With B3LYP-D4/C-PCM with 12 explicit outer waters, we obtain for [Ga(C$_{2}$H$_{6}$O$_{7}$P$_{2}$)(OH)(H$_{2}$O)$_{3}$] in aqueous solution (octahedral, singlet, ligand bound by 2 phosphoryl O, protonated at alcohol O and phosphoryl O ×2; ligand, in any protonation state: 1-hydroxyethane-1,1-diphosphonate) a Ga–O(ligand phosphoryl) bond distance (mean) of 1.984 Å, a d$_{avg}$(Ga–OH) of 1.938 Å, a mean bond length ⟨Ga–O$_{w}$⟩ of 2.034 Å, a number of solute–outer water hydrogen bonds with the solute as donor of 6 and a n$_{HB}$ accepted from outer-shell waters of 7.
Calculations on aqueous [Ga(C2H6O7P2)(H2O)4]⁺ (octahedral, singlet, ligand bound by 2 phosphoryl O, protonated at alcohol O and phosphoryl O ×2; ligand, in any protonation state: 1-hydroxyethane-1,1-diphosphonate) with B3LYP-D4/C-PCM with 12 explicit outer waters yield a Ga–O(ligand phosphoryl) bond distance (mean) of 1.968 Å, a mean bond length ⟨Ga–O$_{w}$⟩ of 2.016 Å, a number of solute–outer water hydrogen bonds with the solute as donor of 8 and a n$_{HB}$ accepted from outer-shell waters of 4.